First-principles data

Calculations on Sr2AgIn6 in P-3m1 with r²SCAN yield a states at the Fermi level per eV per atom of its element (Sr 4d) of 0.47, a states at the Fermi level per eV per atom of its element (Ag 4d) of 0.080, a states at the Fermi level per eV per atom of its element (In 5s) of 0.075 and a states at the Fermi level per eV per atom of its element (In 5p) of 0.38.
Calculations on Cu2Si2AsP3 in C2 with r²SCAN yield a unscreened plasma energy of free electrons of 3.64 eV, a lowest plasmon of 18.04 eV, a sunlight absorbed by an opaque piece of 55 %, a daylight through a 10 nm film of 77 %, a width of hyperbolic range of 0.00 eV and a mean interband ε2 from 800 to 2500 nm of 15.